DFT results

1. ZrMoP (P-62m): r2SCAN meta-GGA r2SCAN (∂p/∂T)_V at 300 K 4.13 MPa/K
2. CaPb3Te4 (Pm-3m): r2SCAN meta-GGA r2SCAN (∂p/∂T)_V at 300 K 2.60 MPa/K
3. TiWRe2 (Fm-3m): r2SCAN meta-GGA r2SCAN (∂p/∂T)_V at 300 K 4.31 MPa/K, magnitude of the average linear thermal expansion coefficient at 300 K (r2SCAN) 4.8 ppm/°C
4. WC-type ZrTe: r2SCAN+D4 r2SCAN (∂p/∂T)_V at 300 K 2.51 MPa/K